Simulation summary

r²SCAN+rVV10 gives the Pt(001)/P4mm-BaTiO3(001)/Pt(001) junction in short circuit (17 cation planes thick, ending in BaO, at -2% biaxial strain, fcc Pt strained to fit the film, abrupt single-domain model, at the interface that the polarization points toward) (remark: not checked against measurements) an interfacial Ba–Pt contact density (Ba in the film, Pt in the electrode) of 33.1 per nm², a shortest Ba(film)–Pt(electrode) distance of 3.13 Å and a ⟨d⟩ of Ba(film)–Pt(electrode) contacts of 3.95 Å.